We ran r²SCAN on Li2Ni2N in P4/mmm and found that its bulk modulus is 115 GPa.

We ran a photodiode's simulation (drift-diffusion, with HSE06's gap and AMSET on r2SCAN's bands) on CdSnO3 in Pnma and found that its photodiode bandwidth is 10.02 GHz, its bandwidth-efficiency product is 10.02 GHz, its saturation current density is 2096.0 A/cm² and its quantum efficiency at 193 nm is 100 %.

When CdAlSbTe in R3m is calculated with HSE06, the electronic permittivity is 8.66, the lowest optical vibration at Γ is 41 cm⁻¹ and the highest vibration at Γ, with the longitudinal shift is 322 cm⁻¹.

We ran AMSET (on r2SCAN's bands) on Sr2LaSbO6 in P2_1/c and found that its mobility of electrons in the photodiode is 22.4 cm²/(V s) and its mobility of holes in the photodiode is 1.6 cm²/(V s).

We ran Meep, on r2SCAN+U with the gap of HSE06 on CuNbO3F in P-1 and found that its wire-grid extinction ratio at 193 nm is 27.8 dB and its wire-grid transmittance at 193 nm is 26 %.

We ran r²SCAN on MnInAlS4 in I-4 and found that its calculated band gap is 2.51 eV.

When beta-VTeO4 in P2_1/c is calculated with r2SCAN+U, the density is 4.95 g/cm³ and the energy above competing phases is 10 meV/atom.

We ran r2SCAN+rVV10 on the Sn5SbTe4(10-14) surface in R-3m and found that its work function is 4.44 eV.

We ran r2SCAN+DMFT at 600 K with J = 0.6 eV and a fixed double counting on SmMn6Sn4Ge2 in P6/mmm (j: 0.6, double counting: fixed, bands: r2scan, kelvin: 600) and found that its resistivity's change with a tenth of the assumed scattering rate is 2 %, its paramagnet's power factor at 600 K by DMFT is 0.2 μW/(cm K²) and its paramagnet's electronic thermal conductivity at 600 K by DMFT is 6.5 W/(m K).

When stannite Cu2CdSiTe4 in I-42m (temperature: 300) is calculated with Boltzmann equation in PET-MAD, on a structure that the potential relaxed and DFT didn't, the mean lattice thermal conductivity at 300 K by the Boltzmann equation in a learned potential is 5.33 W/(m K), the lattice thermal conductivity in its best direction at 300 K by the Boltzmann equation in a learned potential is 5.53 W/(m K), the lattice thermal conductivity in its worst direction at 300 K by the Boltzmann equation in a learned potential is 4.95 W/(m K), the ratio of the best direction's lattice thermal conductivity to the worst's at 300 K by the Boltzmann equation in a learned potential is 1.12, the mean lattice thermal conductivity with one isotope of each element at 300 K by the Boltzmann equation in a learned potential is 5.42 W/(m K) and the mean width of the phonons, as a share of their frequency, at 300 K by the Boltzmann equation in a learned potential is 1.33 %.

When Gd2W4O15 in P2_1/c is calculated with r2SCAN+U, with HSE06's ε∞, the highest vibration at Γ, with the longitudinal shift is 1012 cm⁻¹ and the largest principal refractive index is 1.80.

When AlAsO3 in R-3 is calculated with r2SCAN+rVV10, the net moment is 0.00 μB per atom.

We ran DD-r2SCANH with spin-orbit coupling on Zn2TeS in P-4m2 and found that its calculated band gap is 2.03 eV. In experiments on ZnS0.5Te0.5 (alloy), the band gap is 2.36 eV.

When Pd3Ge in I4/mcm is calculated with r2SCAN+rVV10, the density is 11.08 g/cm³, the energy above competing phases is 15 meV/atom, the cohesive energy is 4.78 eV/atom and the states at Fermi level is 0.15 per eV per atom.

When the La3MgN(100) surface in Pm-3m is calculated with PBEsol, the surface energy is 0.78 J/m².

When CuMg3O4 in I4/mmm is calculated with r²SCAN (remark: the magnetic order is undecided), the net moment is 0.12 μB per atom.

We ran r²SCAN on YAuSi in P63/mmc and found that its density is 8.40 g/cm³, its energy above competing phases is -28 meV/atom, its cohesive energy is 4.98 eV/atom and its states at Fermi level is 0.44 per eV per atom.

When Mn7ZnN2 in P4/mmm is calculated with r²SCAN, the largest atomic moment is 3.88 μB, the magnetisation is 1.11 T, the size of the spin polarisation at Fermi level is 37 % and the lead of parallel spins over the best other order is -118 meV per magnetic atom.

When Ba3Sn2 in P43212 is calculated with HSE06, the calculated band gap is 0.77 eV.

When Ti(SeO3)2 in P2_1/c is calculated with r²SCAN, the highest vibration at Γ, without the longitudinal shift is 912 cm⁻¹, the share of the strongest infrared line between 770 and 1250 cm⁻¹ in the strength of all is 2 %, the strength of the strongest infrared line between 770 and 1250 cm⁻¹ is 313 km/mol per formula unit, the strength per volume of all the infrared lines between 770 and 1250 cm⁻¹ is 2.93 km/mol per Å³ and the strongest infrared line between 770 and 1250 cm⁻¹ is 860 cm⁻¹.

We ran r²SCAN on Ti5CN4 in R-3m and found that its width of the hyperbolic range of photon energy is 0.00 eV, its chroma C* is 26, its lightness L* is 64, its redness a* is 23, its yellowness b* is 12 and its least plasma energy over polarisations is 6.11 eV.

When Cs2N2Cl in C2/m is calculated with r2SCAN, with a whole hole, the cross-section at the first peak of the N K edge with a whole hole is 2.492 Mb.

We ran r²SCAN on MgNi3Si2 in P6/mmm and found that its shear modulus is 83 GPa and its Young's modulus is 212 GPa.

When Sr2Zn(OH)6 in P2_1/c is calculated with HSE06, the calculated band gap is 5.54 eV.